Calculated properties

At the DD-PBE0 level, amorphous indium gallium oxide (1:2 In:Ga) with one O replaced by N (at an O site originally bonded to Ga at 1.84 Å, In at 2.11 Å, In at 2.19 Å) (remark: a learned potential made the glass; not checked against measurements, and a related check on crystals missed; one site in one model) shows a reaction energy of filling the O vacancy (negative if favourable) (from ½N2, charge 0 when empty and -1 when filled, Fermi level at the conduction band minimum) of -0.49 eV and a reaction energy of filling the O vacancy (negative if favourable) (from ½N2, charge +2 when empty and -1 when filled, Fermi level at the conduction band minimum) of -2.78 eV.
According to HSE06 (relaxed in HSE06), amorphous indium zinc oxide (2:1 In:Zn) with one O replaced by Cl (at an O site originally bonded to In at 2.05 Å, In at 2.10 Å, In at 2.20 Å, In at 2.34 Å) (remark: a learned potential made the glass; not checked against measurements; one site in one model; includes a lasting rearrangement of the glass) has a reaction energy of filling the O vacancy (negative if favourable) (from ½Cl2, charge 0 when empty and +1 when filled, Fermi level at the conduction band minimum) of -2.00 eV and a reaction energy of filling the O vacancy (negative if favourable) (from ½Cl2, charge +2 when empty and +1 when filled, Fermi level at the conduction band minimum) of -0.44 eV.